crystal  system  functional  remark  E_seg relative to the same defect in bulk WSi2 (negative = bound) [eV]
diffusion of the pair of substitutional As and a vacancy on Si sites along the (211) twin boundary in C11b WSi2  -  r2SCAN meta-GGA  not checked against measurements  -0.76
diffusion of the interstitial H along the coincidence interface of tetragonal WSi2(110) with Ta-terminated WC-type TaN(0001)  matched at 4:9 surface cells, rotated by 0.2°, TaN strained by 3.1% and 2.3%  r2SCAN meta-GGA  this method missed its lab check; an idealized interface  -1.43
diffusion of the Si vacancy along the coincidence interface of tetragonal WSi2(110) with Ti-terminated TiN(111)  matched at 4:9 surface cells, rotated by 0.2°, TiN strained by 1.2% and 0.4%  DFT (PBEsol)  the same calculation in r2SCAN missed its lab check; an idealized interface  -0.56